First-principles data

Compound; Symmetry; System; Functional; Result
RbBiS2; R3m, rhombohedral; in the unit cell of CsBiS2; r²SCAN; "avg. NN distance rNN 3.022 Å; mean distance between the rubidium site and the 6 closest atoms 3.464 Å"
Al2GeTe; I-42d, tetragonal; applied [100]–[001] shear of +0.75%; r²SCAN; "avg. NN distance rNN 2.522 Å; shortest Al–neighbor distance in the first coordination shell 2.448 Å; distance from aluminum to the furthest atom in its first coordination sphere 2.752 Å"
RhPd; P4/mmm, tetragonal; in the unit cell of RhNi; r²SCAN; "avg. NN distance rNN 2.558 Å; mean distance between the palladium site and the 12 closest atoms 2.583 Å"
LaHBrI; R3m, rhombohedral; in the unit cell of LaFBrI; HSE06+D3; "avg. NN distance rNN 2.809 Å; mean distance between the hydrogen site and the 3 closest atoms 2.453 Å"